* Sc5Pd4Zn (P4/mmm), (110) surface, 9.2 Å film: r2SCAN+rVV10 surface energy 1.51 J/m2
* CsHgBrI2 (P21/m), (010) surface, 10.1 Å film: HSE06 hybrid DFT surface energy 0.05 J/m2